- monoclinic HfO₂ [P2₁/c], N replacing O neighboring Ta replacing Hf, charge +1, spin 1/2, on the O site with 3 Hf at a mean 2.08 Å, about C1 symmetry, nucleus: N with 1 Ta at 2.02 Å and 2 Hf at 2.16 to 2.22 Å, part of the defect and with the most spin: PBEsol on HSE06 geometries (remark: this charge is never the stable one) ¹⁴N Fermi contact hyperfine constant 14.3 MHz, ¹⁴N anisotropic hyperfine constant b (A∥ = a + 2b) 31.8 MHz, ¹⁴N quadrupole coupling constant e²qQ/h 5.73 MHz, ∫(ρ↑ − ρ↓) dV over the atom's Voronoi cell 0.731 electrons